{"formula": "Ba2Al4Ge3Si", "sg": "P-4m2", "xc": "r2SCAN", "4p orbital population per Ge atom (occupied states)": 3.2, "mean energy of the filled germanium 4p states measured from the Fermi level [eV]": -3.46, "3p orbital population per Si atom (occupied states)": 3.1, "mean energy of the filled silicon 3p states measured from the Fermi level [eV]": -3.11}
{"formula": "SbTe3", "sg": "C2/m", "xc": "r²SCAN+rVV10", "5s orbital population per Sb atom (occupied states)": 1.9, "mean energy of the filled antimony 5s states measured from the Fermi level [eV]": -9.16, "5p orbital population per Sb atom (occupied states)": 3.1, "mean energy of the filled antimony 5p states measured from the Fermi level [eV]": -3.37, "5s orbital population per Te atom (occupied states)": 1.9, "mean energy of the filled tellurium 5s states measured from the Fermi level [eV]": -11.57}
{"formula": "Sc2SbTe", "sg": "P4/mmm", "xc": "r²SCAN+rVV10", "5s orbital population per Te atom (occupied states)": 1.7, "mean energy of the filled tellurium 5s states measured from the Fermi level [eV]": -12.89, "5p orbital population per Te atom (occupied states)": 4.6, "mean energy of the filled tellurium 5p states measured from the Fermi level [eV]": -4.55}
{"formula": "Au2NbGa", "sg": "P4/mmm", "xc": "r2SCAN", "4p orbital population per Ga atom (occupied states)": 2.3, "mean energy of the filled gallium 4p states measured from the Fermi level [eV]": -4.46}